First-principles data

With r²SCAN+rVV10, we obtain for La_Zr in cubic Laves phase ZrCo2 (1 out of 8) a density of states within about 0.4 eV of the Fermi level of 1.194 states/eV per atom.

Calculations on PtNi3Zn4 (space group Pmmm) with r2SCAN meta-GGA yield a density of states within about 0.4 eV of the Fermi level of 0.325 states/eV per atom.